Calculated properties

trigonal In1 S3 Si1 (space group #162) | DD-r2SCANH with spin-orbit coupling | theoretical band gap: 2.51 eV
rhombohedral In3 O6 V1 (space group #148) | hybrid DFT (HSE06) | theoretical band gap: 1.76 eV
hexagonal C6 N16 (space group #176) | DD-r2SCANH | theoretical band gap: 4.94 eV
LiCu2SbS4 (space group I-42m) | DD-r2SCANH with spin-orbit coupling | theoretical band gap: 1.01 eV